{"formula": "Sn4SO7", "sg": "R3", "xc": "SG4", "energy at which optical absorption first reaches 10 per micrometre [eV]": 2.724, "reflectance at 589 nm [%]": 21.10, "refractive index at 589 nm": 2.658, "absorption index k at 589 nm": 0.306, "refractive index at 193 nm": 2.392, "absorption index k at 193 nm": 1.019}
{"formula": "C8H6Te2", "sg": "#14", "case": "under an applied pressure of 2 GPa", "xc": "HSE06+D3", "cell length a [Å]": 9.420, "length of lattice vector b [Å]": 5.637, "lattice constant c [Å]": 7.791, "density [g/cm^3]": 3.068, "average nearest-neighbor distance [Å]": 1.238, "distance from hydrogen to the closest atom in its first coordination shell [Å]": 1.078}